Simulation summary

With vdW-DF-cx, we obtain for a (11-20)-oriented trigonal WCoNi2Si5 surface in P3m1 (7.5 Å film) (remark: doubtful: it includes the strain energy of another functional's geometry) an E_surf of 2.26 J/m2.